| Crystal | Case | Theory | Shortest Ti-Ru distance from the solute [Å] | Bader charge of solute Ti [e] | Voronoi volume VV of solute Ti [Å3] |
|---|---|---|---|---|---|
| titanium impurity at the (10-11)[1-210] symmetric tilt boundary in hexagonal close-packed ruthenium | most stable site, one solute atom per 0.66 nm² | r²SCAN | 2.62 | 1.46 | 14.4 |